IrOsNi(110) (space group Imm2) was studied in the study of adsorption in HSE06+D4 (starting from r2SCAN's structures), where its adsorption energy of N by HSE06+D4 equals -0.85 eV, its adsorption energy of O by HSE06+D4 equals 0.10 eV and its adsorption energy of N less that of O by HSE06+D4 equals -0.95 eV.
TaHf4Sc3N8(01-12) (space group R-3m) was studied in the study of adsorption in HSE06+D4 (starting from r2SCAN's structures), where its adsorption energy of N by HSE06+D4 equals -0.24 eV.
Within the study of adsorption in HSE06+D4 (starting from r2SCAN's structures), Zn5CuNi14N4(001) (space group P4/m) is found to have an adsorption energy of N by HSE06+D4 of -1.35 eV, an adsorption energy of O by HSE06+D4 of -0.72 eV and an adsorption energy of N less that of O by HSE06+D4 of -0.63 eV.